DFT results

We ran optB88-vdW on Sn<sub>2</sub>ZrSe<sub>6</sub> in R-3, no. 148 (-3.6% biaxial strain in the (0001) plane) and found that its volume per atom is 26.5 A^3/atom.
When AlZr<sub>2</sub>Ti in P4/mmm, no. 123 is calculated with N12-SX, the calculated energy gap is 0.00 eV.